Simulation summary

formula; space group; case; theory; remark; result
Sb8S9; R-3m; -1.6% uniaxial strain along [1-100]; rev-vdW-DF2; -; "strain-induced change in total energy 1.358 meV atom⁻¹; tension-positive uniaxial stress -1.053 GPa"
Sc5Bi4Se; No. 87; -; DFT (LDA); -; DOS within ~0.2 eV of E_F 0.352 states/eV per atom
CoNi5O8; No. 216; (111) plane strained biaxially by -2%; DFT-PBEsol; doubtful; total magnetic moment per atom 0.1 μB per atom
LiInGeS4; No. 82; -; PBEsol+D3; -; conduction-band effective mass 0.35 m_0
Cu2HgGeS2Te2; No. 5; -; DFT-r2SCAN; -; E_f -0.2 eV per atom
Ga2BiSb; No. 25; -; DFT-PBEsol; -; volume 30 Å³ per atom
NaBa2O6At; No. 225; ε_[001] = -1.2%, uniaxial; mBJ; -; calculated minimum direct energy gap 2.852 eV
Rb2Al2BiAsH2; Pm; -1.6% uniaxial strain along [010]; DFT-r2SCAN; -; calculated minimum direct energy gap 1.704 eV
TiCoPtAl; No. 119; -; DFT-HSE06; -; DOS within ~0.2 eV of E_F 0.095 states/eV per atom
BaRa2In3Si3H3; No. 146; -; rMS-RPBEl; -; conduction-band effective mass 0.29 m_0
SbTeSe4; C2/m; C2/m order; r2SCAN+D3(BJ); -; volume 27 Å³ per atom
Ba2Zn7Cd; No. 115; -; vdW-DF3-opt2; -; calculated energy gap 0.0 eV
KLaTa2O6; No. 225; -; DFT-r2SCAN; -; volume 13 Å³ per atom
Nb4V2Mo3; No. 164; -; PET-OMat-S (machine-learned potential); -; "G_VRH 32.46 GPa; Young's modulus (Voigt–Reuss–Hill average) 92.20 GPa; stiffness matrix element C11 230.6 GPa; stiffness matrix element C12 166.3 GPa; stiffness matrix element C13 176.4 GPa; stiffness matrix element C33 235.1 GPa"
Ag2CuPTe4; I-4; -; DFT-r2SCAN; -; volume 29 Å³ per atom
KVS2O8; No. 12; -; PET-OMat-S (machine-learned potential); -; lowest q = 0 optical phonon frequency ν_opt (minus sign if imaginary) 59.51 1/cm